First-principles data

formula & system & theory & remark & shortest bond length Rh-Rh [Å] & longest bond length Rh-Rh [Å] & bond length Rh-I (to the adsorbate) [Å] \\
\hline
adsorbate-free Rh(111) & surface Rh atom (bonded to 9 Rh, and to I of the adsorbate; level with the adsorbate-free surface's top heavy atom; one of 9 alike) beside reacted SiI4 (split into ISi (on Rh) and 3 × I (on Rh)), coverage 1.01 per nm² & r2SCAN+rVV10 & other products may be lower & 2.64 & 2.77 & 2.69 \\